## freestanding Hf$_{0.5}$Zr$_{0.5}$O$_{2}$ membrane with (001) faces and 6 cation layers, derived from the monoclinic P21/c polymorph, Hf and Zr in alternate planes, with 2 × (O added as a peroxide) on each face per 27 Å² cell
r2SCAN+rVV10 results
remark: not checked against measurements
average net cation charge from Bader analysis in cation layer 1, counted from the termination with the higher vacuum level: 2.62 e
average net cation charge from Bader analysis in cation layer 2, counted from the termination with the higher vacuum level: 2.66 e
average net cation charge from Bader analysis in cation layer 3, counted from the termination with the higher vacuum level: 2.66 e
average net cation charge from Bader analysis in cation layer 4, counted from the termination with the higher vacuum level: 2.66 e
average net cation charge from Bader analysis in cation layer 5, counted from the termination with the higher vacuum level: 2.66 e
average net cation charge from Bader analysis in cation layer 6, counted from the termination with the higher vacuum level: 2.62 e

## CrB-type HfAl (space group Cmcm, no. 63), (111) top surface, current in that plane and perpendicular to [10-1], single crystal with fully diffuse surfaces
r2SCAN + a Boltzmann size-effect model results
remark: not checked against measurements; its bulk resistivity comes from a calculation that missed its lab check
295 K resistivity of a 5 nm-thick film: 66.8 micro-ohm cm
295 K resistivity of a 10 nm-thick film: 54.4 micro-ohm cm
295 K resistivity of a 20 nm-thick film: 48.1 micro-ohm cm

## MnP-type PtSi(010)/7.5 F atoms per nm²/MnP-type PtSi(010) junction, listed from the bottom up, close-packed rows parallel
PBEsol + Landauer transport results
remark: the same calculation in r2SCAN missed its lab check on sharp joins of pure metals; an idealized interface
Sharvin-corrected specific resistance: 4.10 fΩ m²
average probability of electron reflection: 63.9 %
Landauer conductance per unit cross-sectional area: 0.1559 ×10¹⁵ S/m²

## transition state for gas-phase ligand exchange between MoO$_{2}$Cl$_{2}$ and Si$_{2}$H$_{6}$ to give MoH(O)$_{2}$Cl and SiH$_{3}$SiH$_{2}$Cl, singlet path
ωB97X-D3(BJ) results
length of the Mo-Cl bond being cleaved: 2.50 Å
Mayer bond index of the breaking Mo···Cl bond: 0.56
length of the Si-H bond being cleaved: 1.74 Å
Mayer bond index of the breaking Si···H bond: 0.38
interatomic distance R(Mo-H) of the incipient bond: 1.77 Å
BO_Mayer(Mo–H) of the forming bond: 0.52

## amorphous InGaZnO_x (In/Ga/Zn molar ratio 1/3/2), Ga atom (bonded to 5 O; 3.51 Å from the defect) at an O vacancy (charge +2; the missing O was bonded to 2 In and 1 Zn; nearest metals In at 2.2 Å, In at 2.5 Å, Zn at 2.7 Å, Ga at 3.4 Å and Ga at 3.5 Å)
r²SCAN results
remark: not checked against measurements; a learned potential made the glass; includes a lasting rearrangement of the glass; without the cell's charged background, about 0.2 eV higher per unit of positive charge; with the core hole its sign may differ
initial-state Ga 1s binding energy relative to the average for gallium in the defect-free film: 0.34 eV
defect-induced initial-state shift in the Ga 1s binding energy of the same atom: 0.45 eV

## CH$_{3}$CH$_{2}$C(C)O* + O* → CH$_{3}$CHC(C)O* + OH* step on the (321) surface of Mo
rev-vdW-DF2 results
remark: not checked against measurements
ΔE$_{r}$ (each adsorbed species calculated separately): 0.54 eV

## InGaZnO$_{4}$ (space group P2/m, no. 10), pair made of F incorporated on the O sublattice and N incorporated on the O sublattice, Ga and Zn ordered in rows, charge +1, spin 1/2, on the O site with 2 Ga and 2 Zn at a mean 2.03 Å and the O site with 3 In and 1 Zn at a mean 2.12 Å, about Cs symmetry, nucleus: In with 5 O at 2.10 to 2.20 Å and 1 F at 2.30 Å, 3.3 Å from the atom with the most spin
r2SCAN on HSE06 geometries results
remark: the isotropic part lacks core polarization
isotropic hyperfine coupling constant a$_{iso}$ for ¹¹⁵In: -25.8 MHz
axial hyperfine parameter b for indium-115 (with A∥ = a + 2b): 0.41 MHz

## gas-phase dissociation GaMe2(NMe2)⁻ → GaMe2⁻ + NMe2
ωB97M-V//ωB97X-D3(BJ) results
remark: not checked against measurements; the ion is at best metastable
dissociation energy (T = 0 K): 2.18 eV

## polar Pca2₁ Hf$_{0.5}$Zr$_{0.5}$O$_{2}$ with cation-site fractions of 12.5% Lu and 12.5% Ta, stress-free, one quasi-random Hf12Zr12Lu4Ta4O64 cell, uniform polarization reversal with the polar and spacer layers swapping roles
r2SCAN+rVV10 results
remark: another path to the same state is lower
average volume per cation in the transition-state structure: 35.82 Å^3
theoretical bandgap (at the transition state): 4.5 eV

## isolated neutral Xe–Lu diatomic system, lowest electronic state found, the interaction energy over the bare nuclei's repulsion
scalar-relativistic r2SCAN results
remark: not checked against measurements
screening function at an interatomic distance of 0.9 Å: 0.00754
screening function at an interatomic distance of 1 Å: 0.00544
screening function at an interatomic distance of 1.1 Å: 0.00399
screening function at an interatomic distance of 1.2 Å: 0.00294
screening function at an interatomic distance of 1.3 Å: 0.00221
screening function at an interatomic distance of 1.4 Å: 0.00166

## rutile SnO$_{2}$, Fe incorporated on the Sn sublattice, charge +1, spin 3/2, about D2h symmetry, nucleus: Sn with 6 O at 2.06 to 2.09 Å, 5.86 Å from the atom with the most spin, mean of 4 alike
PBEsol on HSE06 geometries results
remark: the ground state is unsure
spin-up minus spin-down electron count in the atom's Voronoi cell: 0.001 electrons

## Au on Pt's site in free-standing monolayer 1T-PtSe2
r2SCAN+rVV10 results
remark: a lower bound, as the guest's own compounds aren't counted; not checked against measurements
formation energy in charge state 0, Pt-rich conditions, with Au in equilibrium with fcc Au: 1.94 eV
formation energy in charge state 0, Se-rich conditions, with Au in equilibrium with fcc Au: 0.87 eV